[ωB97M-V//ωB97X-D3(BJ)] gaseous Pt(O2CH)2, name: bis(formato)platinum: Pt 5d character of the orbital vacated on vertical ionization = 79 %, O 2p character of the orbital vacated on vertical ionization = 21 %, hole-orbital RMS radius (vertical ionisation) = 1.3 Å
[ωB97M-V//ωB97X-D3(BJ)] gaseous PtS, name: platinum monosulfide: Pt 5d character of the orbital vacated on vertical ionization = 43 %, Pt 6s character of the orbital vacated on vertical ionization = 38 %, S 3p character of the orbital vacated on vertical ionization = 18 %, hole-orbital RMS radius (vertical ionisation) = 1.5 Å